First-principles data

With r2SCAN-D4//ωB97X-D3(BJ), we obtain for the gas-phase ion-pair formation e⁻ + InH2(OMe) → InH(OMe)⁺ + H⁻ + e⁻ (remark: not checked against measurements) a thermochemical threshold at 0 K of 9.22 eV. With B2GP-PLYP-D3(BJ)//ωB97X-D3(BJ), we obtain for the dipolar dissociation (DD) of an isolated Al(CF3)3 molecule by electron impact to give CF3⁻ and isomerized Al(CF3)2⁺ (remark: not checked against measurements) a thermochemical threshold at 0 K of 6.40 eV. With CCSD(T)//ωB97X-D3(BJ), we obtain for the gas-phase dissociative ionization e⁻ + SnCl2(OMe) → SnCl2⁺ + OCH3 + 2 e⁻ (remark: not checked against measurements) a thermochemical threshold at 0 K of 11.35 eV. Calculations on the electron-induced dipolar dissociation of gaseous RuFCl2 into Cl⁻ and RuFCl⁺ with ωB97M-V//ωB97X-D3(BJ) (remark: not checked against measurements) yield a thermochemical threshold at 0 K of 8.86 eV. Calculations on the gas-phase dissociative ionization e⁻ + c-C5F10 → C5F9⁺ (SMILES F[C]1C(F)(F)C(F)(F)C(F)(F)C1(F)F) + F + 2 e⁻ (parent molecule: decafluorocyclopentane) with r2SCAN-D4//ωB97X-D3(BJ) yield a thermochemical threshold at 0 K of 14.70 eV. With B2GP-PLYP-D3(BJ)//ωB97X-D3(BJ), we obtain for the process RhOBr2(g) + e⁻ → RhBr2(g) + O⁺(g) + 2e⁻ (remark: not checked against measurements) a thermochemical threshold at 0 K of 17.86 eV. Calculations on the gas-phase dissociative electron attachment e⁻ + c-C4F7 → c-C4F6 + F⁻ (parent molecule: heptafluorocyclobutyl radical) with PBE0-D3(BJ)//ωB97X-D3(BJ) (remark: not checked against measurements) yield a thermochemical threshold at 0 K of -0.89 eV. Calculations on the gas-phase ion-pair formation e⁻ + Sn(allyl)Cl3 → Sn(allyl)Cl2⁺ (rearranged) + Cl⁻ + e⁻ with r2SCAN-D4//ωB97X-D3(BJ) (remark: not checked against measurements) yield a thermochemical threshold at 0 K of 7.29 eV. Calculations on the gas-phase DEA channel MgH(CH=CH2) + e⁻ → MgH⁻ + C2H3 with ωB97M-V//ωB97X-D3(BJ) (remark: not checked against measurements) yield a thermochemical threshold at 0 K of 2.30 eV. Calculations on the gas-phase dissociative electron attachment e⁻ + nPrCHO → nPr⁻ + HCO (parent molecule: butanal) with B2GP-PLYP-D3(BJ)//ωB97X-D3(BJ) (remark: not checked against measurements) yield a thermochemical threshold at 0 K of 3.56 eV. Calculations on the gas-phase dissociative electron attachment e⁻ + GaHFCl → GaHCl⁻ + F with CCSD(T)//ωB97X-D3(BJ) (remark: not checked against measurements) yield a thermochemical threshold at 0 K of 3.54 eV. Calculations on the gas-phase ion-pair formation e⁻ + HfF(NMe2) → Hf(NMe2)⁺ + F⁻ + e⁻ with B2GP-PLYP-D3(BJ)//ωB97X-D3(BJ) (remark: not checked against measurements) yield a thermochemical threshold at 0 K of 9.31 eV. With CCSD(T)//ωB97X-D3(BJ), we obtain for the gas-phase dissociative electron attachment e⁻ + disilazane → SiH3NH + SiH3⁻ (remark: not checked against measurements) a thermochemical threshold at 0 K of 3.27 eV. Calculations on the gas-phase dissociative ionization e⁻ + CrO(OH) → CrO + OH⁺ + 2 e⁻ with r2SCAN-D4//ωB97X-D3(BJ) (remark: not checked against measurements) yield a thermochemical threshold at 0 K of 17.55 eV. Calculations on the gas-phase dissociative electron attachment e⁻ + BF(OH)2 → BF(OH) + OH⁻ with PBE0-D3(BJ)//ωB97X-D3(BJ) (remark: not checked against measurements) yield a thermochemical threshold at 0 K of 4.59 eV. Calculations on the gas-phase ion-pair formation e⁻ + InH2(OiPr) → InH(OiPr)⁺ + H⁻ + e⁻ with ωB97M-V//ωB97X-D3(BJ) (remark: not checked against measurements) yield a thermochemical threshold at 0 K of 8.90 eV.